Computed values

When a tantalum-for-silicon substitution (Ta_Si) in 4H-silicon carbide (4H polytype, charge 0, spin 1/2, on the quasi-cubic site of Si, about C1 symmetry, nucleus: Si with 4 C at 1.87 to 1.91 Å, 2.99 Å from the atom with the most spin) is calculated with PBEsol on HSE06 geometries (remark: not fully relaxed; rough, as it's sensitive to the k-mesh; the isotropic part lacks core polarization), the Fermi-contact hyperfine coupling a for silicon-29 is -38.7 MHz and the axial component b of the ²⁹Si hyperfine tensor (A∥ = a + 2b) is -0.71 MHz.
We ran PBEsol on HSE06 geometries on Zn on Si's site next to interstitial Li in diamond cubic Si (Fd-3m) (charge 0, spin 1/2, about C1 symmetry, nucleus: Si with 4 Si at 2.35 to 2.36 Å, 3.81 Å from the atom with the most spin) (remark: probably depends on the cell's size; the isotropic part lacks core polarization) and found that its Fermi-contact hyperfine coupling a for silicon-29 is -4.99 MHz and its axial component b of the ²⁹Si hyperfine tensor (A∥ = a + 2b) is -2.63 MHz.